First-principles data

With r2SCAN, we obtain for Sc4SiTe3 (P2/c) an elastic constant C11 of 121 GPa, an elastic constant C12 of 36.0 GPa, an elastic constant C13 of 47.4 GPa, an elastic constant C22 of 116 GPa, an elastic constant C23 of 43.1 GPa and an elastic constant C33 of 110 GPa.
With r2SCAN, we obtain for V3SnC (Cmcm) a Bader partial charge averaged over V sites of 0.98 e, a Bader partial charge averaged over Sn sites of -1.00 e and a Bader partial charge averaged over C sites of -1.93 e.
Calculations on Zr4CTe5 (C2/m) with r2SCAN+rVV10 yield an electronic density of states N(EF) with SO coupling of 0.54 per eV per atom.
With r2SCAN+rVV10, we obtain for K4Ge(P2S6)2 (C2/c) an elastic constant C44 of 7.0 GPa, an elastic constant C55 of 12.3 GPa, an elastic constant C66 of 5.9 GPa, an elastic constant C15 of 0.7 GPa, an elastic constant C25 of 2.4 GPa and an elastic constant C35 of 1.9 GPa.
Calculations on LaCu2Zn9 (I41/amd) with r2SCAN yield a Bader partial charge averaged over La sites of 1.47 e, a Bader partial charge averaged over Cu sites of -0.36 e and a Bader partial charge averaged over Zn sites of -0.08 e.
With r2SCAN+rVV10, we obtain for MnCPH6Cl3 (P1) a 3p orbital population per Cl atom (occupied states) of 5.7 and an occupied Cl 3p band centre relative to the VBM of -2.62 eV.
With r2SCAN, we obtain for Ra2AcRuO6 (C2/m) a Curie–Weiss θ of -165 K.
Calculations on Rb2SiTe2Se (C2/m) with r2SCAN+rVV10 yield an electric field gradient Vzz at Si of -2.72 ×10²¹ V/m², a η of the EFG at Si of 0.66, an electric field gradient Vzz at Se of -31.0 ×10²¹ V/m² and a η of the EFG at Se of 0.41.
Calculations on AsOF (P21) with r2SCAN+rVV10 yield a bandgap pressure coefficient αP of -24.3 meV/GPa, a calculated band gap volume deformation potential of 0.27 eV, a calculated volume deformation potential of the minimum direct band gap of 1.48 eV and a bulk modulus B of 11.0 GPa.
With r2SCAN, we obtain for ScIrAl (Pnma) an avg. Bader vol. (Sc) of 11.1 Å³, an avg. Bader vol. (Ir) of 32.8 Å³ and an avg. Bader vol. (Al) of 7.6 Å³.
Calculations on LaWBO6 (P21) with r2SCAN yield an elastic constant C46 of -8.0 GPa.
With r2SCAN+U, we obtain for LaMo2O6 (P21) a nearest-neighbour Mo–O distance of 1.88 angstrom and a nearest-neighbour La–O distance of 2.37 angstrom.
Calculations on K4NaH5 (R-3m) with r2SCAN yield a distance to the convex hull of 22 meV atom⁻¹, an E_coh of 1.88 eV/atom and a density ρ of 1.48 g/cm3.
Calculations on Y8RhGa2 (C2/m) with r2SCAN yield a maximum ρλ over the transport axes of 41.2 ×10⁻¹⁶ Ω m².
Calculations on Sr2VS4 (Pnma) with r2SCAN yield an electric field gradient Vzz at V of 4.35 ×10²¹ V/m², a η of the EFG at V of 0.46, a V quadrupolar coupling magnitude of 5.47 MHz and a max. NQR freq. (V) of 1.15 MHz.
With r2SCAN+U, we obtain for Li4Mn3SnO8 (C2/m) a conduction-band effective mass of 4.30 m_e.
With r2SCAN, we obtain for MgRh2Ga4 (P42/mnm) an imaginary part of the interband dielectric function at 0.5 eV of 39, an imaginary part of the interband dielectric function at 0.75 eV of 31, an imaginary part of the interband dielectric function at 1 eV of 27, an imaginary part of the interband dielectric function at 1.25 eV of 18, an imaginary part of the interband dielectric function at 1.5 eV of 18 and an imaginary part of the interband dielectric function at 2 eV of 17.
With r2SCAN, we obtain for RhInGa3 (P1) a CIELAB lightness of 82, a CIELAB a* of 1, a b* value of 2 and a C*ab of 2.
Calculations on Ni2Cu7Zn3 (I4/mmm) with r2SCAN yield a nearest-neighbour Cu–Zn distance of 2.53 angstrom and a nearest-neighbour Ni–Cu distance of 2.53 angstrom.
Calculations on C17H11Cl6NO4 (P-1) with r2SCAN+rVV10 yield a mean atomic volume of 12.4 Å^3/atom.
With r2SCAN+rVV10, we obtain for In2Se3 (Imm2) a hole effective mass along a of 0.37 m_e, an effective mass of holes in the c direction of 1.8 m_e and a hole effective mass along b of 8.2 m_e.
Calculations on FeTi3Sb2(PO4)6 (R3) with HSE06 yield a magnitude of the largest Fe magnetic moment within atomic spheres of 3.41 μ_B and a magnitude of the largest Ti magnetic moment within atomic spheres of 0.74 μ_B.
With r2SCAN, we obtain for Ti13Co2 (P-1) a net spin moment of 0.00 μB per atom.
With r2SCAN+U, we obtain for SrMnO3 (C2/m) a net spin moment of 0.00 μB per atom.